## orthorhombic Y2RhIrGe2 in #26
r²SCAN results
bulk resistivity times mean free path along the axis where the product is largest: 33.9 ×10⁻¹⁶ Ω m²

## rhombohedral Sc3Mg3Zn2 in #160
r²SCAN results
avg. Bader vol. (Sc): 14.7 Å3
avg. Bader vol. (Mg): 14.6 Å3
avg. Bader vol. (Zn): 36.8 Å3

## orthorhombic NaNd2CuS4 in #63
r2SCAN shifted to the HSE06 gap results
n(0): 2.42
clamped-ion dielectric permittivity ε(∞): 5.85
refractive index at 589 nm: 2.64
double refraction at long wavelengths: 0.133
double refraction for 589 nm light: 0.161
direct absorption onset at α = 1 μm⁻¹: 2.16 eV

## Li3Ca2OsO6 in C2/m
r²SCAN results
n-type DOS effective mass: 14 m₀
CB effective density of states at 300 K: 1.3e+21 per cm³
energy of the next same-spin conduction band above the lowest conduction band: 0.00 eV
m_h: 14 m₀
density-of-states mass m_d* for holes: 13 m₀
effective density of states at the valence band edge at 300 K: 1.1e+21 per cm³